Within DFT (r2SCAN), the Ti_Cu-O_i pair in Cu (Fm-3m, no. 225) (108-site supercell, pair separation 1.82 Å, 4 common host neighbors, O coordinated by 5 Cu) is found to have a closest O-Cu contact of 2.01 Å.